Calculated properties

Task: estimate the harmonic transition-state theory on rev-vdW-DF2 result for the reaction Rh(cod)(Cp)* → Rh(cyclo[CH2CH2CHCHCH2CHCHCH])(Cp)* + H* on Rh(111) precovered with 7.6 CO per nm² (1.57 nm² cell, cod: 1,5-cyclooctadiene) (remark: this method missed its lab check on clean surfaces' barriers; the barrier may be too high, as the path starts above the reactants' lowest state; any barrier to entering the layer is left out; may be too fast, as any rise to the separated fragments isn't counted).
Answer: common logarithm of the reaction probability per surface collision from the gas phase at 300 °C, layer blocking not included 0.0